Computed values

| Compound | Symmetry | Case | Method | Remark | Result |
|---|---|---|---|---|---|
| baddeleyite-type HfO2 | - | Ta–N complex (Ta_Hf–N_i), in its lowest form at each charge | DFT-r2SCAN | not checked against measurements | minimum principal component of the elastic dipole tensor for q = 0 (positive = expansive) -2.8 eV; intermediate principal elastic dipole component, charge 0 (sign convention: positive = expansive) 4.3 eV; P1 in the 0 charge state (elastic dipole principal values ordered P1 ≥ P2 ≥ P3, positive for dilatation of the crystal) 9.9 eV |
| wurtzite GaN | P63mc | Nb on Ga's site, in its lowest form at each charge | DD-r²SCAN | not checked against measurements | lowest principal value of the elastic dipole tensor for q = +1, EF = E_VBM (positive = expansive) 2.9 eV; intermediate principal value of the elastic dipole tensor (positive = expansive) for charge state +1, Fermi level at the VBM 9.2 eV; highest principal component of the elastic dipole tensor, P_max (charge state +1, Fermi level at the valence band maximum, positive for expansion of the host) 11.8 eV |
| 4H-SiC | - | Si-site Sc complexed with Si-site vanadium, in its lowest form at each charge | DD-r²SCAN | not checked against measurements | lowest principal value of the elastic dipole tensor for q = -1, EF = E_VBM (positive = expansive) 17.6 eV; intermediate principal value of the elastic dipole tensor (positive = expansive) for charge state -1, Fermi level at the VBM 19.0 eV; highest principal component of the elastic dipole tensor, P_max (charge state -1, Fermi level at the valence band maximum, positive for expansion of the host) 23.5 eV |
| Si-I | - | S–Te complex (S_Si–Te_Si), in its lowest form at each charge | DFT-HSE06 | - | lowest principal value of the elastic dipole tensor for q = +1, EF = E_VBM (positive = expansive) 4.1 eV; intermediate principal value of the elastic dipole tensor (positive = expansive) for charge state +1, Fermi level at the VBM 4.1 eV; highest principal component of the elastic dipole tensor, P_max (charge state +1, Fermi level at the valence band maximum, positive for expansion of the host) 13.4 eV |
| cubic Y2O3 | Ia-3 | vanadium (V, which isn't a vacancy) on Y's site, in its lowest form at each charge | DD-r²SCAN | the supercell may bias an open shell's anisotropy; not checked against measurements | lowest principal value of the elastic dipole tensor for q = +1, EF = E_VBM (positive = expansive) -15.8 eV; intermediate principal value of the elastic dipole tensor (positive = expansive) for charge state +1, Fermi level at the VBM -14.4 eV; highest principal component of the elastic dipole tensor, P_max (charge state +1, Fermi level at the valence band maximum, positive for expansion of the host) -13.7 eV |
| monoclinic Ga2O3 | - | N–Zn complex (N_O–Zn_Ga), in its lowest form at each charge | DFT-HSE06 | the pair may not be bound; the supercell may bias an open shell's anisotropy; not checked against measurements | lowest principal value of the elastic dipole tensor for q = -1, EF = E_VBM (positive = expansive) 4.5 eV; intermediate principal value of the elastic dipole tensor (positive = expansive) for charge state -1, Fermi level at the VBM 6.9 eV; highest principal component of the elastic dipole tensor, P_max (charge state -1, Fermi level at the valence band maximum, positive for expansion of the host) 9.1 eV |
| rutile SnO2 | P42/mnm | Os on Sn's site, in its lowest form at each charge | DFT-r2SCAN | not checked against measurements | lowest principal value of the elastic dipole tensor for q = +2, EF = E_VBM (positive = expansive) -8.0 eV; intermediate principal value of the elastic dipole tensor (positive = expansive) for charge state +2, Fermi level at the VBM -7.0 eV; highest principal component of the elastic dipole tensor, P_max (charge state +2, Fermi level at the valence band maximum, positive for expansion of the host) -1.1 eV |
| alpha-quartz SiO2 | - | As–C complex (As_Si–C_Si), in its lowest form at each charge | DD-r²SCAN | not checked against measurements | lowest principal value of the elastic dipole tensor for q = +1, EF = E_VBM (positive = expansive) -8.7 eV; intermediate principal value of the elastic dipole tensor (positive = expansive) for charge state +1, Fermi level at the VBM -6.6 eV; highest principal component of the elastic dipole tensor, P_max (charge state +1, Fermi level at the valence band maximum, positive for expansion of the host) 0.6 eV |
| α-Al2O3 | - | Hf–vacancy complex (Hf_Al–V_Al), in its lowest form at each charge | DFT-r2SCAN | the supercell may bias an open shell's anisotropy; not checked against measurements | lowest principal value of the elastic dipole tensor for q = -1, EF = E_VBM (positive = expansive) 13.3 eV; intermediate principal value of the elastic dipole tensor (positive = expansive) for charge state -1, Fermi level at the VBM 20.0 eV; highest principal component of the elastic dipole tensor, P_max (charge state -1, Fermi level at the valence band maximum, positive for expansion of the host) 26.2 eV |
| zinc-blende GaAs | F-43m, no. 216 | As–N complex (As_Ga–N_As), in its lowest form at each charge | DD-r²SCAN | - | minimum principal component of the elastic dipole tensor for q = 0 (positive = expansive) -14.4 eV; intermediate principal elastic dipole component, charge 0 (sign convention: positive = expansive) -14.4 eV; P1 in the 0 charge state (elastic dipole principal values ordered P1 ≥ P2 ≥ P3, positive for dilatation of the crystal) 4.8 eV |